First-principles data

Task: estimate the GW (G₀W₀@r2SCAN) result for Ba2LaTaO6 in R-3, No. 148.
Answer: calculated E_gap 5.61 eV

Task: estimate the r2SCAN result for MgRuSi in P4/nmm, No. 129.
Answer: imaginary part of the interband dielectric function at 3 eV 11 and imaginary part of the interband dielectric function at 5 eV 7.4

Q: What does r2SCAN give for Pu2Mo3Si4 in P2_1/c, No. 14?
A: The heat of formation is -0.56 eV per atom.

Task: estimate the r2SCAN result for Mg2InIrO6 in R3, No. 146.
Answer: heat of formation -1.89 eV per atom

Task: estimate the r2SCAN result for CaAl2Si2O7(OH)2·H2O in Pna2_1, No. 33.
Answer: electric field gradient V_zz at Ca 1.71 ×10²¹ V/m², EFG asymmetry parameter η at the Ca site 0.94, magnitude of the Ca quadrupole coupling constant 1.69 MHz and highest nuclear quadrupole resonance frequency of calcium 0.327 MHz

Task: estimate the HSE06 result for C22H17As in P2_1, No. 4.
Answer: calculated lowest direct bandgap 2.64 eV and calculated electronic band gap E_g with SOC included 2.59 eV

Q: What does r2SCAN give for MnNiAs6 in C2/m, No. 12?
A: The magnetic moment is 0.00 μB/atom.

Task: estimate the r2SCAN result for Sc5Ru4Au in P4/mmm.
Answer: shear elastic modulus 59.5 GPa, Young's modulus 157 GPa, Poisson coefficient 0.32, volumetric mass density 8.14 g/cm3, bulk modulus 143 GPa and A^U 0.36

Task: estimate the r2SCAN result for CoNiIr2 in C2/m.
Answer: mean net atomic charge of Co from Bader analysis 0.47 e, mean net atomic charge of Ni from Bader analysis 0.23 e and mean net atomic charge of Ir from Bader analysis -0.35 e

Task: estimate the r2SCAN result for Hf4Fe4Si7 in I4/mmm (remark: metallic, and in good metals electrons carry most of the heat).
Answer: B/G 1.37, longitudinal speed of sound 6.10 km/s, shear sound velocity 3.71 km/s, average elastic wave velocity v_m 4.10 km/s, Debye temperature (Θ_D) 506 K and minimum lattice thermal conductivity 1.3 W m-1 K-1

Q: What does r2SCAN with spin–orbit coupling give for Cs2SrAs2O6 in R-3m, No. 166?
A: The valence-band spin splitting Δ_v is 0.00 meV, the k-linear spin-splitting coefficient of the valence band is 0.00 eV Å, the spin splitting Δ_CB is 0.00 meV and the CB spin-splitting coefficient α is 0.00 eV Å.

Q: What does r2SCAN give for Ba3Ir4Ga4 in I-43m, No. 217?
A: The plasma frequency is 2.92 eV, the rms band velocity at the Fermi level is 2.91 ×10⁵ m/s and the figure of merit ρ_0λ is 19.0 ×10⁻¹⁶ Ω m².

Task: estimate the r2SCAN+U result for Ho2CuB4O10 in P21/c.
Answer: Curie temperature excluding 4f moments 0.15 K, T_MF (4f moments excluded) 0.84 K, θ_CW without 4f moments 0.84 K and width of the magnon spectrum 0.87 meV

Q: What does r2SCAN give for BaAgScS3 in P2_1/m, No. 11?
A: The conduction-band effective mass is 0.59 m0.

Q: What does r2SCAN+U+rVV10 give for LiWCl6 in P1, No. 1?
A: The unsigned on-site spin magnetic moment (W, w/ SOC) is 0.59 Bohr magnetons and the total spin magnetization with SOC is 0.48 μB per formula unit.

Task: estimate the r2SCAN result for shandite-type Ni3In2S2.
Answer: g(E_F) 0.42 per eV per atom

Task: estimate the r2SCAN+rVV10 result for Cs2PbBr3Cl in Immm.
Answer: energy separation between the two highest valence bands 1.27 eV

Q: What does r2SCAN+U give for Fe3OF5 in Pm?
A: The d_NN(Fe–O) is 1.90 Å and the d_NN(Fe–F) is 1.96 Å.

Q: What does r2SCAN+rVV10 give for Mn2PaSe6 in C2/m?
A: The number of electrons in occupied 3d states per Mn atom is 5.3, the centre of gravity of the occupied Mn 3d states with respect to the Fermi energy is -3.73 eV, the number of electrons in occupied 6d states per Pa atom is 2.8, the number of electrons in occupied 5f states per Pa atom is 1.7, the centre of gravity of the occupied Pa 5f states with respect to the Fermi energy is -1.89 eV and the number of electrons in occupied 4p states per Se atom is 4.4.

Q: What does r2SCAN give for Zr5As3S in P63/mcm?
A: The real part of the dielectric constant at a wavelength of 633 nm is -8.2 and the imaginary dielectric function ε_2(633 nm) is 23.

Q: What does r2SCAN give for Ti2Cu3Ga3 in Pmmm, No. 47?
A: The resistivity–mean free path product along the worst axis is 14.3 ×10⁻¹⁶ Ω m².

Q: What does r2SCAN give for BaP3 in C2/m, No. 12?
A: The r2SCAN band gap without spin-orbit coupling is 0.14 eV.

Q: What does r2SCAN give for Pb2Sb2O7 in Fd-3m, No. 227?
A: The number of electrons in occupied 5p states per Sb atom is 1.1, the centre of gravity of the occupied Sb 5p states with respect to the Fermi energy is -7.04 eV, the number of electrons in occupied 2p states per O atom is 5.0 and the centre of gravity of the occupied O 2p states with respect to the Fermi energy is -4.49 eV.

Task: estimate the r2SCAN result for BaPdSn2 in Cmcm, No. 63.
Answer: width of the hyperbolic region 0.00 eV and mean ε2 over 800–2500 nm (interband only, no Drude term) 21

Q: What does r2SCAN+rVV10 give for Tl4InSbCl12 in P4/mmm, No. 123?
A: The effective mass of electrons in the (001) plane is 0.74 m0 and the electron effective mass m_e* along the c direction is 0.90 m0.

Task: estimate the r2SCAN result for Ti3TaRh4 in Pmma, No. 51.
Answer: reflectivity (450 nm) 49 %, reflectivity (550 nm) 51 %, reflectivity (633 nm) 56 % and reflectivity (650 nm) 56 %

Q: What does r2SCAN give for Ba2Pd2Ga in Fdd2?
A: The mean net atomic charge of Ba from Bader analysis is 1.14 e, the mean net atomic charge of Pd from Bader analysis is -0.99 e and the mean net atomic charge of Ga from Bader analysis is -0.29 e.

Task: estimate the r2SCAN+U shifted to the HSE06 gap result for Sr3ZnCoO6 in P-1, No. 2.
Answer: direct absorption edge (α = 1 μm⁻¹) 2.99 eV, calculated optical absorption onset relative to E_g 0.13 eV, direct absorption edge (α = 10 μm⁻¹) 3.48 eV, absorption coefficient at 589 nm from direct transitions 0.00 per μm and η_max of an ideal 0.5 μm thick solar cell (direct transitions only) 4.7 %

Task: estimate the r2SCAN result for WPt12Cu3 in P4/mmm.
Answer: d_NN(Pt–Cu) 2.71 Å, first-neighbor distance r(Pt–Pt) 2.73 Å and d_NN(W–Pt) 2.74 Å

Q: What does r2SCAN give for YbSeO4 in Cmcm, No. 63?
A: The N_5d(E_F) of Yb in states/(eV·Yb atom) is 0.004, the N_4f(E_F) of Yb in states/(eV·Yb atom) is 2.98, the N_4p(E_F) of Se in states/(eV·Se atom) is 0.002 and the N_2p(E_F) of O in states/(eV·O atom) is 0.005.

Q: What does r2SCAN give for RbLiGaF6 in Imma?
A: The d_NN(Ga–F) is 1.86 Å, the d_NN(Li–F) is 1.96 Å and the d_NN(Rb–F) is 2.92 Å.

Q: What does r2SCAN give for RbOs2O6 in Fd-3m?
A: The number of electrons in occupied 4p states per Rb atom is 6.0, the centre of gravity of the occupied Rb 4p states with respect to the Fermi energy is -10.60 eV, the number of electrons in occupied 5d states per Os atom is 5.2, the centre of gravity of the occupied Os 5d states with respect to the Fermi energy is -5.00 eV, the number of electrons in occupied 2p states per O atom is 4.8 and the centre of gravity of the occupied O 2p states with respect to the Fermi energy is -4.51 eV.